{"compound": "CdMg₄Se₈Zn₃", "space_group": "C2, no. 5", "method": "r2SCAN meta-GGA", "calculated smallest direct gap [eV]": 2.430}
{"compound": "InAl5As3Sb3", "space_group": "P3m1", "method": "DFT (PBEsol)", "calculated smallest direct gap [eV]": 0.309}